When neutral antisite Zr on the Bi sublattice (Zr(Bi)) in tetragonal Sc2Zr2BiAs in I4mm (30-atom supercell) is calculated with HSE06, the N(E) within ~0.4 eV of EF is 0.692 states/eV per atom. We ran r2SCAN on a neutral Pt vacancy (site 2 of 4) in Hf2TaPt9 in P4/mmm (24-atom cell, from the pure elements) and found that its formation enthalpy is 1.9 eV. When a substitutional Sb impurity at the W site (Sb(W)) (next to 4 S and 2 Se) in a sheet of WSSe (12.5% Sb doping) is calculated with PBEsol, the work function Φ is 5.1 eV. When the neutral Cd self-interstitial (Cd(i)) in monoclinic CdHg2SeTe2 in Cm (36-atom supercell) is calculated with B3LYP, the maximum spin magnetic moment on a single atom is 0.000 μB. When the (100) face of tetragonal BaPtGa in P4/nmm (11.6-Å-thick slab) is calculated with HSE06 (remark: doubtful: it includes the strain energy of another functional's geometry), the surface energy γ is 0.7 J m-2. When a neutral Co-on-Mn antisite (next to 4 Co, 4 Ni and 4 Pt) in Mn3Co2Pt2Ni5 in Pm (24-atom cell, from the pure elements) is calculated with PET-OMat-S (machine-learned potential), the formation enthalpy is 0.4 eV. When trigonal Zr5Te6 in P-3m1 is calculated with HSE12s, the N(E) within ~0.4 eV of EF is 0.454 states/eV per atom. We ran r2SCAN on a neutral Ni-on-Co antisite in CoNi2Cu5 in Pm (32-atom cell) and found that its N(E) within ~0.4 eV of EF is 0.661 states/eV per atom, its spin polarization ratio near the Fermi energy is -49.21 %, its total spin magnetic moment of the cell is 10.01 μB and its maximum spin magnetic moment on a single atom is 2.050 μB. When the (110) face of monoclinic BaCu4P2 in C2/m (11.4-Å-thick slab) is calculated with PBEsol, the theoretical bandgap energy is 0.0 eV. We ran PBE0 on monoclinic BaSrAg2Au2Sn2Se8 in P2 (remark: doubtful: it includes the strain energy of another functional's geometry) and found that its ΔE_mix vs. C2 BaAgAuSnSe4 and C2 SrAgAuSnSe4 is 1.233 meV/atom. When orthorhombic Co5Al3 in Cmmm is calculated with PBEsol, the N(E) within ~0.4 eV of EF is 0.893 states/eV per atom, the spin polarization ratio near the Fermi energy is -38.67 %, the maximum spin magnetic moment on a single atom is 1.561 μB, the E_MAE (easy axis > 0) is 0.025 meV/atom, the magnetocrystalline anisotropy energy per unit volume (positive values favor an easy axis) is 0.362 MJ/m³ and the element-resolved orbital moment for the most magnetic element is 0.039 μB. When a neutral Sc vacancy defect (v(Sc)) in cubic Sc6In2O in Fm-3m (36-atom simulation cell, with respect to the elemental phases) is calculated with r2SCAN, the formation enthalpy is 1.1 eV.